We ran DFT-HSE06 on a (1 0 0)-oriented surface of RbBa2TaO5 in Immm, No. 71 (8.1 Å slab) and found that its ionization potential is 4.3 eV.
We ran DFT-HSE06 on a (1 1 0)-oriented surface of Ag2CdSiS2Se2 in Fmm2, No. 42 (14.1 Å slab) and found that its ionization potential is 6.4 eV.
We ran r2SCAN+D3(BJ) on a (1 1 0)-oriented surface of CuInS2 in Pnma, No. 62 (9.2 Å slab) and found that its ionization potential is 5.7 eV. Experimentally, CuInS2 (I-42d) has an ionisation energy of 5.05 eV.
When a (0 1 0)-oriented surface of HgZn2S3 in Fdd2, No. 43 (5.9 Å slab) is calculated with DFT-r2SCAN, the ionization potential is 6.0 eV.
We ran r2SCAN+rVV10 on the (010) surface of V2Ti2O7 in P-1 (10.0 Å film) and found that its ionization potential is 5.6 eV.
We ran rev-vdW-DF2 on a (10-11)-oriented surface of MgCu2Se2 in R-3m, No. 166 (10.0 Å slab) and found that its ionization potential is 5.0 eV.
When a (0 1 0)-oriented surface of Y3Sc2AlN6 in C2/m, No. 12 (9.8 Å slab) is calculated with HISS, the ionization potential is 3.7 eV.
When a (0 1 0)-oriented surface of Ga2BP3 in Cm, No. 8 (16.3 Å slab) is calculated with DFT-r2SCAN, the ionization potential is 5.4 eV.
We ran r2SCAN+rVV10 on a (1 0 0)-oriented surface of KBa2BiO5 in Immm, No. 71 (8.6 Å slab) and found that its ionization potential is 4.2 eV.
When a sheet of ZnMoF6 in C2/m (2 layers) is calculated with rVV10, the ionization potential is 6.4 eV.
We ran vdW-DF3-opt2 on a two-dimensional crystal of WMoS2Se2 in C2/m, No. 12 (2-layer) and found that its ionization potential is 6.0 eV.
When a (11-20)-oriented surface of Mg2Cd3SeTe4 in R3m, No. 160 (6.8 Å slab) is calculated with DFT (LDA), the ionization potential is 5.7 eV.
When a (1 0 0)-oriented surface of Al3PAs2 in I-4m2, No. 119 (4.0 Å slab) is calculated with DFT (LDA), the ionization potential is 5.9 eV.
We ran HSE12s on a two-dimensional crystal of PtSnMoS6 in P312, No. 149 (3-layer) (remark: doubtful: the cells may differ in a second way, such as a distortion that only some of them made, so their differences needn't come from the stated change) and found that its ionization potential is 6.0 eV.
When a (1 0 0)-oriented surface of Cs2MgCl4 in I4/mmm, No. 139 (10.1 Å slab) is calculated with MVS, the ionization potential is 6.1 eV.
When a two-dimensional crystal of Zr3S2Se4 in C2/m, No. 12 (1L) is calculated with TM, the ionization potential is 5.9 eV.
We ran rev-vdW-DF2 on a two-dimensional crystal of BiSbSTe2 in Cm, No. 8 (2-layer) (remark: doubtful) and found that its ionization potential is 4.7 eV.
When a (0 0 1)-oriented surface of trirutile MgBi2O6 (4.9 Å slab) is calculated with MVS, the ionization potential is 6.9 eV.
When a two-dimensional crystal of CaPS3 in R-3, No. 148 (1L) is calculated with r2SCAN+D3(BJ), the ionization potential is 7.1 eV.
When a (0 0 1)-oriented surface of cotunnite-type MnF2 (6.9 Å slab) is calculated with vdW-DF2 (remark: not the ground state), the ionization potential is 6.0 eV.
When the (100) surface of BaAgSF in P4/nmm (8.4 Å film) is calculated with HISS, the ionization potential is 4.8 eV.
We ran optPBE-vdW on a (0 0 1)-oriented surface of BaNiGe in Cmce, No. 64 (3.9 Å slab) and found that its ionization potential is 4.3 eV.
We ran PBEsol+D3(BJ) on a (11-20)-oriented surface of SrAl2As2 in P63/mmc, No. 194 (8.0 Å slab) and found that its ionization potential is 3.3 eV.
When the (010) surface of Ba2CaAg2S4 in C2/m (4.0 Å film) is calculated with DFT-r2SCAN, the ionization potential is 4.0 eV.
When the (010) surface of HfTi2SiO8 in Imm2 (9.7 Å film) is calculated with WC, the ionization potential is 7.0 eV.
We ran DFT-r2SCAN on a (10-11)-oriented surface of Ag2ZrCl6 in R-3, No. 148 (10.9 Å slab) and found that its ionization potential is 7.1 eV.
We ran DFT-PBEsol on a (0 1 0)-oriented surface of In4GaPAs4 in Cm, No. 8 (8.4 Å slab) and found that its ionization potential is 5.0 eV.
We ran DFT-r2SCAN on a (1 0 0)-oriented surface of Li2RaGeSe4 in I-42m, No. 121 (7.0 Å slab) and found that its ionization potential is 6.0 eV.
We ran DFT-r2SCAN on a (0 1 0)-oriented surface of SrZnO2 in Pnma, No. 62 (5.0 Å slab) and found that its ionization potential is 4.1 eV.
When a (100)-oriented film of K2CaBr4 (ca. 12 Å thick, in the ordered crystal's own setting) is calculated with DFT (LDA), the ionization potential is 6.3 eV.
We ran DFT-HSE06 on the (10-10) surface of BaO in P63/mmc (15.6 Å film) and found that its ionization potential is 3.5 eV. As measured, BaO (Fm-3m) has an ionisation energy of 5 eV (photoemission threshold).
We ran r2SCAN+rVV10 on the (11-20) surface of PbSnO3 in R-3 (5.5 Å film) and found that its ionization potential is 6.5 eV.